DFT (LDA) predicts that Ca₃Cu₃Ga₆Sn₂Si [C2] (P = 9 GPa) has a near-Fermi-level density of states (DOS, window half-width ≈ 0.4 eV) of 0.219 states/eV per atom.
r2SCAN+rVV10 gives Mo2VReTe8 [Imm2] (-2% biaxial strain in the (010) plane) a computed bandgap of 0.74 eV.
DFT-r2SCAN gives Li₂NbVS₄ [P6̄m2] (remark: without LO-TO splitting) a maximum zone-center phonon frequency (no LO-TO splitting) of 466 cm^-1.
r2SCAN+rVV10 predicts that NiAgCu5 [R3m] (+2% biaxial strain in the (0001) plane) has a near-Fermi-level density of states (DOS, window half-width ≈ 0.2 eV) of 0.430 states/eV per atom.